Relaxed structures from a DFT study of the O vacancy at the threading screw (c-type) dislocation in ZnO (P63mc)

They can include metastable forms and reference structures, such as a clean host or a free molecule. Learned potentials proposed many of the starting structures, and made any amorphous part.

The defect in the dipole's cell (O335Zn336), relaxed in r2SCAN:
671
Lattice="17.7143 -19.567 2.6031 20.9673 19.567 -2.603 0 0 10.4225" pbc="T T T"
O 27.641 12.136 -1.477
O 18.018 12.132 -1.364
O 24.432 12.142 -1.281
O 16.376 14.931 -1.314
O 21.216 12.138 -1.24
Zn 14.754 10.239 -1.055
O 19.576 14.973 -1.105
O 22.811 14.962 -1.069
Zn 16.396 7.48 -0.852
Zn 27.692 10.252 -0.906
Zn 26.077 7.451 -0.785
Zn 17.994 10.253 -0.777
Zn 16.348 13.022 -0.82
O 21.163 17.77 -0.782
Zn 19.61 7.445 -0.669
Zn 21.221 10.251 -0.663
Zn 24.456 10.255 -0.708
Zn 26.078 13.05 -0.689
Zn 24.481 4.643 -0.567
Zn 17.995 4.652 -0.587
Zn 22.85 7.447 -0.648
Zn 19.589 13.06 -0.611
Zn 22.83 13.052 -0.571
Zn 21.234 4.656 -0.496
Zn 17.921 15.84 -0.463
Zn 21.189 15.839 -0.358
O 35.595 1.859 -0.208
O 5.116 4.65 -0.093
Zn 1.852 0.899 0.133
Zn 5.097 0.89 0.119
O 8.297 4.77 0.097
Zn 14.603 -0.889 0.182
Zn 27.561 -0.861 0.175
Zn 8.302 0.847 0.206
Zn 37.278 0.892 0.197
O 9.763 2.121 0.186
O 32.288 1.841 0.296
O 34.045 4.658 0.272
Zn 34.017 0.826 0.41
O 9.992 7.458 0.421
Zn 16.354 -3.661 0.514
Zn 6.719 3.665 0.516
O 11.451 -4.634 0.626
O 11.645 4.641 0.609
O 11.6 10.266 0.565
O 30.949 -4.675 0.706
Zn 30.529 -1.295 0.746
O 30.822 4.677 0.706
Zn 11.537 1.542 0.763
O 13.215 7.466 0.79
Zn 27.604 -6.594 0.929
Zn 13.133 -3.582 0.863
Zn 9.825 3.919 0.935
Zn 8.28 6.579 0.862
O 29.24 7.467 0.918
O 14.808 10.285 0.927
Zn 29.139 -3.941 0.971
Zn 32.5 3.681 1.027
O 8.271 -4.604 1.103
O 29.177 1.897 1.108
O 13.445 1.99 1.086
O 14.838 4.694 1.137
O 16.428 7.473 1.127
O 27.626 10.256 1.074
O 9.948 -1.707 1.213
O 27.606 4.672 1.154
Zn 11.539 6.523 1.222
O 26.016 7.461 1.193
O 18.014 10.295 1.201
O 16.387 13.136 1.157
Zn 11.565 -6.487 1.252
Zn 30.855 -6.541 1.329
O 19.613 7.445 1.31
O 22.824 7.447 1.332
O 21.214 10.277 1.315
O 24.419 10.283 1.271
O 26.026 13.097 1.293
Zn 9.949 -9.311 1.393
O 5.08 -4.606 1.424
O 32.427 -1.861 1.388
O 18 4.61 1.394
O 24.439 4.618 1.415
Zn 30.917 6.528 1.361
Zn 13.139 9.339 1.389
O 19.602 13.114 1.367
O 22.81 13.096 1.407
Zn 9.967 -3.684 1.519
Zn 30.852 0.959 1.512
O 21.221 4.617 1.485
Zn 29.3 9.331 1.547
O 17.958 15.935 1.512
Zn 8.344 -6.503 1.626
O 6.69 -1.807 1.598
O 26.08 1.8 1.58
Zn 29.301 3.787 1.598
Zn 14.728 12.146 1.569
O 21.183 15.901 1.62
O 16.365 1.767 1.656
O 19.607 1.802 1.729
O 22.854 1.802 1.724
Zn 13.152 3.826 1.657
Zn 14.757 6.585 1.656
Zn 27.681 6.551 1.714
Zn 16.363 9.352 1.714
Zn 32.38 -3.771 1.782
O 3.461 -1.804 1.771
O 35.585 -1.771 1.813
Zn 26.053 9.325 1.809
Zn 27.657 12.092 1.762
Zn 17.976 6.518 1.902
Zn 24.453 6.517 1.941
Zn 19.588 9.327 1.9
Zn 22.827 9.325 1.933
Zn 17.954 12.154 1.86
Zn 16.266 14.981 1.873
Zn 6.744 -3.739 2.02
O 21.217 -0.986 2.046
Zn 16.343 3.72 1.99
Zn 26.092 3.727 2.012
Zn 21.216 6.522 2.002
Zn 21.193 12.13 1.989
Zn 24.437 12.131 1.951
O 17.938 -0.996 2.072
O 24.485 -0.992 2.057
O 1.854 0.977 2.116
O 5.119 0.983 2.108
Zn 19.539 14.937 2.127
Zn 3.482 -3.732 2.199
O 14.569 -1.052 2.218
O 27.711 -0.978 2.16
O 8.348 1.014 2.208
Zn 27.744 0.979 2.213
O 37.272 0.982 2.18
Zn 19.595 3.729 2.164
Zn 22.845 3.726 2.168
Zn 22.802 14.919 2.159
O 19.589 -3.756 2.348
Zn 8.244 -0.923 2.291
Zn 11.048 -0.634 2.275
Zn 14.648 0.955 2.281
O 22.849 -3.756 2.353
Zn 17.979 0.944 2.442
Zn 24.496 0.95 2.42
O 34.001 0.976 2.39
Zn 21.137 17.701 2.429
O 19.573 -14.919 2.465
O 21.214 -6.53 2.54
O 16.331 -3.754 2.494
O 26.11 -3.744 2.48
Zn 1.839 -0.954 2.526
Zn 5.096 -0.959 2.463
Zn 33.839 -1.019 2.516
Zn 21.234 0.945 2.459
O 6.746 3.756 2.507
O 16.308 -14.925 2.576
O 17.959 -12.135 2.65
O 21.206 -12.122 2.611
O 19.589 -9.327 2.64
O 17.972 -6.53 2.605
O 24.47 -6.53 2.63
Zn 37.234 -0.959 2.551
O 24.425 -12.077 2.727
O 22.825 -9.307 2.667
O 11.545 1.125 2.712
O 14.721 -12.113 2.842
O 16.355 -9.337 2.764
O 14.73 -6.567 2.819
Zn 16.305 -1.807 2.844
Zn 19.586 -1.831 2.777
Zn 22.849 -1.828 2.778
Zn 3.485 1.824 2.833
O 8.35 6.569 2.838
O 26.083 -9.32 2.856
O 27.703 -6.516 2.907
O 13.081 -3.793 2.851
O 29.335 -3.717 2.915
Zn 26.094 -1.808 2.881
Zn 6.709 1.825 2.93
O 9.949 3.85 2.888
Zn 21.199 -15.89 3.017
O 13.109 -9.31 3.031
Zn 21.218 -4.622 3.038
Zn 29.356 -1.724 3.034
Zn 35.674 1.793 3.011
O 32.458 3.756 3.006
O 9.998 9.322 3.015
Zn 17.964 -15.888 3.052
Zn 17.987 -4.62 3.11
Zn 24.458 -4.616 3.103
Zn 5.097 4.636 3.127
Zn 14.738 -15.915 3.245
Zn 19.594 -13.085 3.201
Zn 22.811 -13.081 3.24
O 11.486 -12.102 3.152
Zn 19.605 -7.441 3.22
Zn 22.824 -7.422 3.239
O 11.492 -6.499 3.233
Zn 9.816 1.921 3.236
O 11.603 6.494 3.204
Zn 16.368 -13.089 3.315
Zn 17.997 -10.275 3.31
Zn 21.209 -10.259 3.266
O 30.928 -6.468 3.315
Zn 14.782 -4.667 3.317
O 30.854 6.5 3.344
Zn 24.411 -10.223 3.382
O 9.886 -9.301 3.373
Zn 16.399 -7.456 3.352
Zn 26.034 -7.433 3.424
Zn 27.637 -4.604 3.397
Zn 13.196 -1.929 3.411
Zn 8.252 4.685 3.401
O 13.21 9.292 3.368
Zn 14.774 -10.253 3.502
O 9.759 -3.832 3.49
O 30.833 0.942 3.452
Zn 32.544 1.839 3.462
Zn 34.145 4.651 3.46
O 29.246 9.311 3.528
O 14.822 12.11 3.544
Zn 13.156 -13.061 3.575
Zn 27.646 -10.237 3.64
O 8.245 -6.541 3.607
O 13.148 3.588 3.627
O 29.217 3.716 3.583
O 14.793 6.458 3.631
Zn 9.928 7.453 3.638
Zn 13.17 -7.439 3.654
Zn 29.25 -7.422 3.746
O 27.631 6.505 3.694
O 16.412 9.286 3.691
O 27.626 12.112 3.741
Zn 11.558 -10.247 3.811
Zn 11.543 -4.611 3.823
O 32.459 -3.516 3.769
O 26.026 9.31 3.788
Zn 11.545 10.27 3.797
O 18.02 12.117 3.837
O 16.424 14.951 3.849
Zn 30.81 -4.61 3.929
Zn 11.479 4.64 3.863
Zn 30.931 4.621 3.938
O 18.007 6.462 3.881
O 24.433 6.47 3.921
O 19.62 9.292 3.878
O 22.828 9.303 3.913
O 24.432 12.142 3.931
Zn 9.949 -7.443 4.022
O 6.663 -3.647 4.01
O 11.341 -1.384 3.978
O 16.383 3.643 3.968
O 26.048 3.634 3.997
O 21.223 6.477 3.98
Zn 13.126 7.441 4.036
O 21.219 12.128 3.969
O 19.606 3.67 4.142
O 22.831 3.665 4.146
Zn 29.306 7.441 4.14
O 19.6 14.953 4.109
O 22.825 14.958 4.141
O 3.441 -3.67 4.179
O 27.669 0.785 4.219
Zn 29.304 1.856 4.228
Zn 14.75 10.244 4.158
O 8.159 -0.795 4.272
O 14.635 0.837 4.282
Zn 12.804 1.727 4.338
Zn 14.7 4.609 4.33
Zn 27.684 10.229 4.315
Zn 8.263 -4.756 4.385
Zn 9.545 -2.137 4.362
O 5.029 -0.88 4.444
O 17.961 0.887 4.419
O 21.225 0.888 4.438
O 24.475 0.872 4.401
Zn 27.685 4.662 4.385
Zn 16.356 7.431 4.354
Zn 26.064 7.449 4.429
Zn 17.979 10.238 4.424
Zn 16.361 13.046 4.356
O 21.195 17.764 4.415
O 1.802 -0.893 4.507
O 33.816 -0.875 4.51
O 37.208 -0.889 4.533
Zn 19.593 7.434 4.537
Zn 21.213 10.242 4.546
Zn 24.449 10.256 4.503
Zn 26.075 13.056 4.524
Zn 5.083 -4.648 4.649
Zn 17.955 4.633 4.626
Zn 24.473 4.632 4.643
Zn 22.839 7.441 4.563
Zn 19.589 13.041 4.597
Zn 22.829 13.049 4.639
Zn 21.22 4.645 4.712
Zn 17.955 15.826 4.742
O 16.368 -1.875 4.833
O 19.626 -1.874 4.76
O 22.913 -1.874 4.761
Zn 32.021 -1.825 4.791
Zn 26.14 1.836 4.84
O 3.49 1.868 4.816
Zn 16.267 1.851 4.788
Zn 21.206 15.835 4.846
Zn 6.653 -1.87 4.919
O 26.264 -1.865 4.868
Zn 35.516 -1.844 4.943
O 6.792 1.859 4.915
Zn 19.589 1.866 4.947
Zn 22.863 1.858 4.947
O 17.958 -15.819 5.033
O 21.21 -15.819 4.998
O 21.248 -4.644 5.02
Zn 3.433 -1.875 5.005
O 29.828 -1.812 4.987
O 35.609 1.853 5.006
O 17.982 -4.646 5.091
O 24.535 -4.638 5.09
O 5.139 4.639 5.11
O 14.714 -15.834 5.224
O 19.597 -13.037 5.18
O 22.837 -13.026 5.222
O 21.225 -10.233 5.246
O 19.609 -7.44 5.201
O 22.865 -7.423 5.22
O 10.117 1.88 5.166
O 16.347 -13.04 5.295
O 17.989 -10.256 5.289
O 16.387 -7.481 5.331
O 14.796 -4.764 5.298
Zn 18.006 -0.894 5.291
Zn 21.267 -0.907 5.269
Zn 24.563 -0.906 5.271
Zn 27.982 -0.915 5.278
Zn 1.859 0.898 5.345
Zn 5.126 0.891 5.336
O 24.466 -10.213 5.36
O 26.123 -7.426 5.401
O 27.832 -4.605 5.372
O 13.329 -2.115 5.385
Zn 14.796 -0.848 5.4
Zn 8.469 0.886 5.412
Zn 37.283 0.884 5.414
O 8.398 4.648 5.371
O 34.114 4.743 5.444
Zn 17.95 -17.743 5.471
O 14.733 -10.234 5.482
O 32.502 2.065 5.461
O 13.115 -13.019 5.552
O 13.103 -7.448 5.639
Zn 19.624 -3.676 5.58
Zn 22.875 -3.68 5.576
Zn 34.032 0.826 5.58
O 10.003 7.439 5.618
Zn 19.592 -14.94 5.696
O 29.358 -7.447 5.724
Zn 16.381 -3.662 5.706
Zn 26.127 -3.658 5.722
Zn 6.734 3.661 5.746
Zn 16.369 -14.944 5.807
Zn 21.207 -12.112 5.842
O 11.497 -10.252 5.793
Zn 18.006 -6.477 5.831
Zn 21.228 -6.473 5.772
O 11.445 -4.633 5.822
O 11.631 4.636 5.835
O 11.601 10.239 5.776
Zn 17.995 -12.134 5.883
Zn 19.608 -9.295 5.872
Zn 22.82 -9.275 5.902
Zn 24.464 -6.462 5.864
O 31.037 -4.637 5.914
O 30.818 4.653 5.939
Zn 24.403 -12.085 5.97
Zn 16.406 -9.329 5.999
O 9.877 -7.453 6.006
Zn 29.382 -3.542 6.047
Zn 11.552 -1.535 5.969
O 13.203 7.436 6.013
Zn 14.785 -12.113 6.066
Zn 26.052 -9.282 6.081
Zn 14.818 -6.569 6.07
Zn 27.695 -6.449 6.105
Zn 13.27 -3.912 6.137
Zn 9.951 3.586 6.08
Zn 8.329 6.493 6.056
O 29.235 7.479 6.122
O 14.81 10.248 6.136
Zn 13.167 -9.317 6.261
O 9.641 -1.984 6.305
Zn 30.909 1.637 6.308
O 29.057 1.946 6.251
Zn 32.611 3.877 6.284
O 14.815 4.608 6.303
O 16.412 7.435 6.331
O 27.644 10.294 6.293
O 16.448 13.019 6.337
Zn 11.563 -12.127 6.387
Zn 11.554 -6.513 6.436
O 8.251 -4.685 6.361
O 13.14 1.711 6.41
O 27.579 4.699 6.367
O 26.016 7.481 6.408
O 18.029 10.239 6.403
Zn 11.523 6.492 6.457
O 19.62 7.429 6.518
O 22.83 7.444 6.543
O 21.227 10.266 6.526
O 24.428 10.291 6.482
O 26.048 13.112 6.503
Zn 9.952 -9.326 6.602
Zn 30.863 -6.482 6.567
O 5.083 -4.6 6.63
O 18 4.611 6.609
O 24.443 4.613 6.625
Zn 30.907 6.536 6.557
Zn 13.14 9.312 6.597
O 19.625 13.087 6.579
O 22.83 13.095 6.619
O 32.487 -1.732 6.743
Zn 13.12 3.689 6.721
O 21.227 4.613 6.694
O 18.018 15.909 6.731
O 16.393 1.807 6.785
O 26.107 1.764 6.829
Zn 14.744 6.506 6.829
Zn 29.307 9.342 6.759
Zn 14.748 12.113 6.759
O 21.226 15.897 6.826
Zn 8.333 -6.577 6.875
Zn 9.941 -3.818 6.874
O 6.72 -1.763 6.892
O 35.689 -1.801 6.94
O 19.617 1.804 6.931
O 22.863 1.798 6.931
Zn 29.24 3.826 6.85
Zn 27.676 6.576 6.933
Zn 16.364 9.314 6.914
Zn 32.462 -3.731 6.958
O 3.475 -1.799 6.988
Zn 26.07 9.349 7.021
Zn 17.976 6.518 7.11
Zn 24.461 6.515 7.148
Zn 19.609 9.304 7.112
Zn 22.843 9.321 7.143
Zn 18.005 12.079 7.079
Zn 16.432 14.796 7.133
Zn 6.746 -3.718 7.221
Zn 16.342 3.739 7.211
Zn 26.087 3.706 7.218
Zn 21.224 6.515 7.211
Zn 21.224 12.117 7.201
Zn 24.464 12.139 7.161
O 27.934 -1.111 7.297
O 17.98 -0.987 7.28
O 21.253 -0.987 7.253
O 24.54 -1.005 7.254
O 1.86 0.981 7.329
O 5.142 0.995 7.32
Zn 19.606 14.906 7.336
Zn 3.491 -3.729 7.415
O 14.75 -1.013 7.402
Zn 27.771 0.889 7.418
O 8.509 1.05 7.449
O 37.266 0.981 7.401
Zn 19.599 3.729 7.367
Zn 22.848 3.721 7.376
Zn 22.844 14.917 7.371
O 17.924 -17.699 7.456
Zn 8.445 -0.957 7.511
Zn 12.032 0.649 7.475
Zn 14.84 0.925 7.485
O 19.612 -3.753 7.561
O 22.872 -3.763 7.556
Zn 24.492 0.936 7.629
Zn 17.99 0.954 7.635
O 33.98 1.006 7.594
O 19.586 -14.923 7.677
O 16.353 -3.754 7.697
O 26.133 -3.777 7.698
Zn 1.857 -0.951 7.739
Zn 5.111 -0.946 7.689
Zn 34.162 -0.947 7.728
Zn 31.392 -0.568 7.705
Zn 21.239 0.944 7.664
O 6.755 3.751 7.725
Zn 21.224 17.688 7.659
O 16.328 -14.92 7.789
O 21.219 -12.13 7.822
O 17.983 -6.532 7.812
O 21.225 -6.535 7.751
O 24.473 -6.538 7.842
Zn 37.299 -0.962 7.761
O 17.971 -12.133 7.862
O 24.46 -12.129 7.946
O 19.598 -9.33 7.851
O 22.838 -9.326 7.88
O 11.552 -1.116 7.911
O 14.749 -12.081 8.045
O 16.368 -9.327 7.977
O 14.751 -6.558 8.047
O 29.371 -3.848 8.03
Zn 19.623 -1.826 7.99
Zn 22.888 -1.834 7.976
Zn 26.167 -1.825 8.015
Zn 3.501 1.829 8.038
O 8.357 6.564 8.032
O 26.081 -9.348 8.057
O 27.706 -6.588 8.077
O 13.146 -3.844 8.09
Zn 16.392 -1.822 8.116
Zn 6.78 1.806 8.081
O 10.004 3.794 8.069
Zn 21.213 -15.891 8.226
O 13.11 -9.304 8.241
Zn 21.24 -4.625 8.249
O 30.841 1.163 8.198
Zn 35.677 1.818 8.228
O 9.982 9.302 8.226
Zn 17.976 -15.89 8.263
Zn 18.011 -4.624 8.31
Zn 24.472 -4.623 8.331
O 32.481 3.792 8.252
Zn 5.105 4.62 8.349
Zn 14.752 -15.908 8.436
Zn 19.604 -13.088 8.414
O 11.488 -12.096 8.37
Zn 19.616 -7.443 8.431
O 11.492 -6.484 8.419
Zn 13.28 -1.913 8.428
O 11.599 6.5 8.439
Zn 16.377 -13.084 8.525
Zn 22.822 -13.094 8.454
Zn 18.005 -10.274 8.525
Zn 21.216 -10.267 8.477
Zn 22.831 -7.437 8.45
O 30.929 -6.513 8.547
Zn 8.307 4.668 8.539
O 30.848 6.513 8.536
Zn 24.423 -10.264 8.585
O 9.887 -9.279 8.583
Zn 16.42 -7.455 8.578
Zn 26.036 -7.461 8.619
Zn 14.847 -4.67 8.602
Zn 27.67 -4.684 8.558
Zn 29.188 -2 8.585
Zn 9.887 1.931 8.63
O 13.211 9.298 8.578
Zn 14.785 -10.23 8.718
O 13.323 3.833 8.692
Zn 34.181 4.677 8.722
O 29.248 9.316 8.738
O 14.827 12.102 8.743
Zn 13.19 -13 8.794
Zn 27.643 -10.262 8.846
O 9.946 -3.578 8.844
Zn 32.587 1.908 8.752
O 29.24 3.657 8.822
O 14.843 6.543 8.811
Zn 13.171 -7.43 8.855
O 8.299 -6.448 8.85
O 32.644 -3.83 8.909
O 27.646 6.493 8.91
Zn 9.92 7.437 8.86
O 16.43 9.32 8.895
Zn 11.556 -10.234 9.024
Zn 29.247 -7.45 8.963
Zn 11.543 4.615 9.033
O 26.037 9.314 8.999
Zn 11.534 10.234 9.006
Zn 11.618 -4.627 9.075
Zn 30.852 -4.63 9.137
O 18.024 6.477 9.093
O 24.441 6.477 9.129
O 19.627 9.301 9.093
O 22.832 9.308 9.123
O 6.707 -3.64 9.2
O 11.738 1.38 9.187
O 16.416 3.647 9.201
O 26.054 3.647 9.2
Zn 30.923 4.649 9.152
O 21.233 6.484 9.191
Zn 13.14 7.444 9.229
Zn 9.968 -7.425 9.254
O 30.997 -1.464 9.281
O 19.629 3.674 9.348
O 3.481 -3.67 9.394
O 27.693 0.773 9.415
O 22.841 3.675 9.355
Zn 29.31 7.45 9.361
O 8.464 -0.839 9.512
O 14.912 0.794 9.466
Zn 29.391 1.807 9.543
Zn 6.735 -7.42 9.571
Zn 8.396 -4.599 9.552
Zn 10.31 -1.72 9.562
O 18.037 0.876 9.616
O 21.243 0.888 9.645
O 24.465 0.879 9.608
Zn 13.532 2.139 9.564
Zn 27.704 4.646 9.602
Zn 14.821 4.757 9.584
O 1.87 -0.895 9.72
O 5.131 -0.889 9.667
O 37.319 -0.889 9.743
O 34.158 -0.849 9.7
Zn 5.139 -4.631 9.862
Zn 32.74 -2.161 9.879
O 19.569 -1.877 9.972
O 22.818 -1.889 9.957
O 26.021 -1.902 9.995
Zn 6.832 -1.85 10.022
O 3.475 1.873 10.021
Zn 26.136 1.851 10.014
O 16.277 -1.862 10.101
O 6.727 1.875 10.072
Zn 16.423 1.87 10.104
O 17.957 -15.817 10.244
O 21.212 -15.815 10.206
O 21.209 -4.653 10.23
Zn 3.513 -1.871 10.21
Zn 19.631 1.878 10.169
Zn 22.865 1.874 10.164
O 24.465 -4.662 10.31
O 17.942 -4.643 10.295
Zn 35.725 -1.902 10.264
O 14.708 -15.82 10.422
O 19.587 -13.036 10.392
O 22.827 -13.043 10.433
O 19.582 -7.44 10.412
O 22.831 -7.44 10.429
O 12.948 -1.881 10.359
O 16.341 -13.035 10.506
O 17.968 -10.243 10.504
O 21.207 -10.24 10.457
O 27.63 -4.819 10.534
O 28.917 -2.236 10.51
Zn 17.948 -0.894 10.509
Zn 21.203 -0.903 10.484
Zn 24.422 -0.894 10.491
O 24.435 -10.248 10.562
O 26.047 -7.509 10.599
O 16.341 -7.44 10.555
O 14.683 -4.647 10.573
Zn 17.954 -17.74 10.681
O 14.726 -10.225 10.697
O 13.118 -13.011 10.772
O 13.085 -7.438 10.836
Zn 19.591 -3.68 10.789
Zn 22.831 -3.683 10.792
Zn 19.593 -14.939 10.907
O 29.32 -7.482 10.947
Zn 26.071 -3.67 10.906
Zn 16.37 -14.939 11.015
O 11.493 -10.242 11.003
Zn 17.986 -6.47 11.049
Zn 21.206 -6.478 10.983
Zn 17.988 -12.124 11.093
Zn 21.203 -12.119 11.053
Zn 19.596 -9.295 11.083
Zn 22.807 -9.289 11.109
Zn 24.433 -6.483 11.069
Zn 24.402 -12.117 11.17
Zn 16.388 -9.297 11.211
O 9.885 -7.435 11.231
Zn 14.789 -12.099 11.287
Zn 26.018 -9.344 11.297
Zn 14.761 -6.488 11.266
Zn 13.162 -9.299 11.473
Zn 11.556 -12.115 11.595
O 17.924 -17.695 12.663
